ferroelectric orthorhombic hafnium dioxide, tungsten at the hafnium position, spin state with total moment 1 μB for defect charge -5 and 0 μB for defect charge -6
functional: HISS
remark: one charge is never the lowest (negative U); the same atoms are lower as another defect; an unsure charge correction; such barriers missed their lab check, and real ones can be far lower
classical barrier for electron capture at charge state -5 (configuration-coordinate diagram): 0.28 eV
nonradiative electron capture barrier in the Marcus approximation, charge state -5 before capture: 0.16 eV

wurtzite aluminium nitride, complex formed by oxygen at the nitrogen position and scandium at the aluminum position, charge 0, spin 1/2, about C1 symmetry, nucleus: Al with 4 N at 1.87 to 1.91 Å, 3.0 Å from the atom with the most spin
functional: HSE06 hybrid DFT
remark: the isotropic part lacks core polarization
²⁷Al Fermi contact coupling A_iso: -6.92 MHz
²⁷Al anisotropic hyperfine constant b (A∥ = a + 2b): 3.73 MHz

Ge(100)-(2×1) with the dangling bond of every dimer atom saturated by one H, Mo atom (in Cl2MoO2; bonded to 2 O and 2 Cl, and to Ge of the surface) of reacted MoO2Cl2 (inserted into a surface Ge-Ge bond), surface coverage 0.78 nm⁻²
functional: r2SCAN on r2SCAN+rVV10 geometries
remark: other products may be lower
Bader atomic charge q(Mo) in the electronic ground state: 2.17 e

Sn-substituted InAlP2 (P-4m2, 12.5% of the In sublattice, dopant concentration 1.4×10²¹ cm⁻³), periodically doped ordered alloy, neutral impurities, r2SCAN cell parameters from before doping, excluding SOC
functional: HSE06 on r2SCAN geometries
remark: not checked against measurements
calculated Sn s in-gap level position (majority spin, mean) relative to the valence band maximum: 2.16 eV
calculated lowest energy of the majority-spin Sn s-like state in the forbidden gap, measured from the valence-band maximum: 2.06 eV
calculated upper edge of the majority-spin tin s level in the band gap above the valence-band maximum: 2.23 eV
filling fraction of the majority-spin Sn s state in the bandgap: 99 %
fraction on the tin atom of the majority-spin Sn s level in the gap: 29 %

hydroxylated α-Al2O3(1-102), with 4.1 terminal OH and 4.1 bridging OH per nm², after adsorbing 4.9 HCl per nm², removal of one surface atom as AlCl3(g), 1.22 nm² cell
functional: RPBE//r2SCAN+rVV10
remark: not checked against measurements; an upper bound; the starting surface has a lower form
energy required for removal at the least strongly held site found, any ligands being taken from the surface: 1.95 eV

F-precovered Ru(0001) (11.8 F per nm²) with adsorbed CH3CHOH, in-plane cell area 1.02 nm²
functional: r2SCAN+rVV10//rev-vdW-DF2
remark: the same calculation in rev-vdW-DF2 missed its lab check on clean surfaces; includes a transfer of charge that depends on the cell, and is probably overstated; it binds differently on the clean surface
adsorption energy difference from the bare surface (positive if weaker): -0.48 eV

clean Si(100)-p(2×2) asymmetric-dimer surface after addition of 13.5 F/nm², one impact of a neutral 25 eV He atom, at normal incidence onto a 0 K slab, aimed 0.1 Å from the highest Si, flight line 1.30 Å from F (height 0.8 Å above the top) and 1.50 Å from F (height 0.6 Å above the top)
functional: RPBE molecular dynamics
remark: not checked against measurements; the pseudopotentials make the closest collision's repulsion too low; one trajectory, not a mean
He projectile depth at deepest penetration (from the topmost host atom, positive downward): -0.77 angstrom
highest recoil energy among substrate atoms: 6.93 eV

amorphous multicomponent oxide with In, Ga and Zn cations in a mole ratio of 3:1:1, O atom (bonded to 2 In and 2 Ga; 3.23 Å from the defect) at an O vacancy (charge +2; the missing O was bonded to 2 In and 1 Ga; nearest metals Ga at 1.8 Å, In at 2.0 Å, In at 2.5 Å, In at 3.4 Å and Zn at 3.5 Å)
functional: r2SCAN meta-GGA
remark: not checked against measurements; a learned potential made the glass; includes a lasting rearrangement of the glass; without the cell's charged background, about 0.2 eV higher per unit of positive charge; with the core hole its sign may differ
O 1s binding energy shift without final-state effects, relative to the O average in the defect-free film: 0.96 eV
ΔEB(O 1s, initial state) with respect to the same site in the defect-free cell: 0.36 eV

TS3 of the aqueous Si(NHSiH3)2(NH2)-NHSiH3 + H2F3⁻ reaction (Si–N cleavage, cluster model of SiN_x), 3 further explicit waters, etchant at 1 mol/L, associative path; at this point: Si-N breaks
functional: B3LYP-D4/C-PCM
silicon–nitrogen separation along the bond to the leaving group: 2.710 angstrom
absolute value of the imaginary frequency: 73 1/cm

polar orthorhombic (Pca21) HfO2 with Nd on 6.25% of the cation sites and compensating vacancies on 1.56% of the O sites, (001) film at 0% biaxial strain, one quasi-random Hf30Nd2O63 cell, uniform polarization reversal with oxygen crossing the cation planes, through Pbcm
functional: DFT (PBEsol)
remark: not checked against measurements
polarization switching barrier: 156.9 meV per formula unit
total energy change on polarization reversal with the dopant configuration frozen: 4.3 meV per formula unit
half the switched polarization along c: 66.8 μC/cm²

amorphous In-Ga oxide (In:Ga = 1:2), O atom (bonded to 3 Ga; 2.59 Å from the defect) at an O vacancy with one H 3.4 Å away (charge +1; as H on metal; the missing O was bonded to 1 In and 3 Ga; the metals nearest to the vacant site are Ga at 1.8 Å, Ga at 2.0 Å, Ga at 2.2 Å, In at 2.7 Å and Ga at 3.3 Å)
functional: r2SCAN meta-GGA
remark: such values missed their lab check; a learned potential made the glass; the sign means little, as η is near 1
C_Q(¹⁷O): -4.31 MHz
quadrupole asymmetry parameter η: 0.93

orthorhombic antimony(III) selenide (space group Pnma), nitrogen at the selenium position, Wyckoff position 4c, coordinated by 3 Sb at an average distance of 2.87 Å
functional: DD-RSH-CAM
remark: a charge may not be stable; this method missed its lab check
trap level Et − Ev (2+/4+): 0.14 eV
trap depth Ec − Et (2+/4+): 1.23 eV
trap level Et − Ev (+/2+): 0.19 eV
trap depth Ec − Et (+/2+): 1.18 eV